Simulation summary

Mn2Pd8S (space group P4/mmm, no. 123) was studied in r²SCAN, where its ħω_p (intraband, unscreened) equals 3.85 eV, its minimum unscreened plasma energy over polarizations equals 3.66 eV, its plasmonic FOM (−Re ε/Im ε) at 633 nm equals 0.07, its total solar absorptance of an opaque surface equals 39 %, its visible light transmittance of a 10 nm film equals 21 % and its width of the photon-energy range with hyperbolic dispersion equals 0.00 eV.
Within r2SCAN+rVV10, K2CdPo2 (space group Ibam, no. 72) is found to have an EFG tensor eigenvalue Vzz for Po of -53.1 ×10²¹ V/m² and an electric field gradient asymmetry η at the polonium nucleus of 0.22.